Bi2IrVTe6 (space group P21/c) was studied in r²SCAN+rVV10, where its magnetization M equals 0.00 Bohr magnetons per atom.
Within HSE06, BaNdAgTe$_3$ (space group Cmcm, #63) (remark: 4f levels left out) is found to have a computed direct band gap of 1.60 eV and a computed band gap with SOC of 1.07 eV.
Within r2SCAN, CrRu$_4$Ga$_2$Al (space group I4mm, #107) is found to have a volume per atom of 13.4 Å³ per atom.
Within r2SCAN, a (10-17)-oriented Fe$_5$Co$_2$ surface (space group R-3m, #166) is found to have a surface energy per unit area of 2.68 J/m².
Within r2SCAN, Sc$_3$FeRu$_4$ (space group P4/mmm, #123) is found to have a bulk elastic modulus of 164 GPa.
Within r2SCAN, Tl$_2$Ge$_2$S$_5$ (space group C2/c, #15) is found to have a shear modulus of 7 GPa and an E of 19 GPa.
Within PBEsol, a (114)-oriented TaV$_2$Mo$_2$C$_3$ surface (space group I4/mmm, #139) is found to have a work function of 3.94 eV.
Within r2SCAN, V2Cr3Si (space group P-3m1) (no spin) is found to have a volume per atom of 11.9 Å³ per atom.
CrWO$_4$ (space group Cmmm, #65) was studied in r²SCAN+U, where its density equals 7.76 g/cm^3 and its energy above the lowest-energy combination of other phases equals -28 meV per atom.
Within r2SCAN, Y$_3$Rh$_2$Sb$_3$ (space group C2/m, #12) is found to have a computed band gap E$_g$ of 0.00 eV.
La$_2$Cr$_2$B$_3$ (space group P-1, #2) was studied in r2SCAN, where its density equals 6.19 g/cm^3, its energy above the lowest-energy combination of other phases equals 79 meV per atom, its atomization energy per atom equals 5.05 eV atom⁻¹ and its electronic density of states at the Fermi level N(E$_F$) equals 0.67 per eV per atom.
Within r²SCAN+rVV10, indium monoantimonide (InSb) (space group P4$_2$/mnm, #136) is found to have a magnetization M of 0.00 Bohr magnetons per atom.
Gd$_2$Nb$_2$O$_7$ (space group Fd-3m, #227) was studied in r²SCANh (remark: the magnetic order is undecided), where its max. atomic moment equals 6.86 μB, its saturation magnetisation μ_0M_s equals 0.00 T and its lowest energy among non-FM spin configurations, referenced to FM equals -20 meV per magnetic atom.
Within r2SCAN, Na11BiSn4O16 (space group P2) is found to have a clamped-ion permittivity ε$_∞$ computed with the r2SCAN functional of 3.48.
LaRu$_3$V$_2$O$_{14}$ (space group C2, #5) was studied in r²SCAN+U, where its formation energy equals -1.89 eV atom⁻¹.
Within r2SCAN, NiRhSe$_4$ (space group Pca2$_1$, #29) is found to have a density of 7.24 g/cm^3, an energy above the lowest-energy combination of other phases of 39 meV per atom, an atomization energy per atom of 3.75 eV atom⁻¹ and an electronic density of states at the Fermi level N(E$_F$) of 0.53 per eV per atom.